ordered Sn0.5Ge0.5Te [R3m], 2D sheet, 1 layer thick
functional: HSE12s
computed smallest direct gap: 1.426 eV

B2 CoGa [Pm-3m], Hg substituting for Ga, 1/16 substitution
functional: rMS-RPBEl
density of states within about 0.4 eV of the Fermi level: 0.573 states/eV per atom

HfZr2TaSe8 [P2/m], S substituting for Se (site 3 of 4), 1/16 substitution
functional: rVV10
density of states within about 0.4 eV of the Fermi level: 0.329 states/eV per atom

cubic SnO2 [Pa-3], Mo substituting for Sn, with 25% molybdenum
functional: HSE06
remark: doubtful
computed widest gap near the Fermi level: 1.401 eV
measured: undoped SnO2 (rutile, P42/mnm): band gap 3.7 eV